Computed values

crystal; case; functional; remark; result
H interstitial near the Si(001) interface with Si2N2O; Δz = 1.0 Å into Si from interface 1, 1 Si bonded in the +1 state, 1 Si in the -1 state; HSE; "one site in one model; one charge is only metastable; includes a wider rearrangement of the stack; this method missed its lab check; includes rebonding"; "charge transition level above the Si VBM for 0 → +1, at the fixed geometry of the initial charge state 0.40 eV; E_relax after vertical transition (0 → +1) 2.83 eV; offset ΔQ of the potential energy minima in the configuration coordinate diagram, +1/0 13.0 amu^½ Å"
interstitial O near the interface of HfO2 on Si(001); 0.7 Å into the Si from interface 1, the upper (001) face of Si against HfO2, bonded to 2 Hf + 1 Si at charge 0, bonded to 3 Hf at charge -2; HSE; "one site in one model; a metastable level; includes a wider rearrangement of the stack; its rebonding leaves an atom further out short of a bond; not converged with the cell's size; its depth differs with its charge; this method missed its lab check; includes rebonding"; "charge transition level above the Si VBM for -1 → -2, at the fixed geometry of the initial charge state 1.18 eV; E_relax after vertical transition (-1 → -2) 0.73 eV; offset ΔQ of the potential energy minima in the configuration coordinate diagram, -1/-2 10.9 amu^½ Å"
Sn_Si near the Si4O5N2/Si(001) interface; site with 1 N and 3 O neighbors in amorphous Si4O5N2, 1.2 Å away from interface 2; HSE; "one site in one model; one charge is only metastable; includes a wider rearrangement of the stack; this method missed its lab check; includes rebonding"; "charge transition level above the Si VBM for -1 → 0, at the fixed geometry of the initial charge state 0.04 eV; E_relax after vertical transition (-1 → 0) 3.02 eV; offset ΔQ of the potential energy minima in the configuration coordinate diagram, 0/-1 13.6 amu^½ Å"